Simulation summary

According to HSE06 hybrid DFT, Ge2 Li4 N6 Yb3 in C2/m has a calculated lowest direct bandgap of 1.65 eV, a calculated band gap in the presence of spin-orbit coupling of 1.14 eV and a calculated lowest direct energy gap with spin–orbit effects of 1.14 eV.

According to HSE06 hybrid DFT, Na2CuSnSe4 in I-4 has a calculated lowest direct bandgap of 1.52 eV and a calculated band gap in the presence of spin-orbit coupling of 0.93 eV.

According to HSE06 hybrid DFT, Be1 F2 H6 N2 in P2_1/c has a calculated lowest direct bandgap of 8.15 eV and a calculated band gap in the presence of spin-orbit coupling of 8.15 eV.

At the HSE06 hybrid DFT level, pyrochlore La2Ce2O7 shows a calculated lowest direct bandgap of 4.01 eV and a calculated band gap in the presence of spin-orbit coupling of 3.94 eV.

At the HSE06 hybrid DFT level, RbPuGeS3 in P21/m shows a calculated lowest direct bandgap of 1.49 eV.

According to HSE06 hybrid DFT, Cl6 Rb2 Ru1 Tl1 in I4/m has a calculated lowest direct bandgap of 2.11 eV.

At the HSE06 hybrid DFT level, Ba1 Mg2 O8 V2 in I4_1/acd shows a calculated lowest direct bandgap of 5.27 eV and a calculated band gap in the presence of spin-orbit coupling of 5.22 eV.

According to HSE06 hybrid DFT, Tl2TcCl4F2 in C2/m has a calculated lowest direct bandgap of 2.93 eV.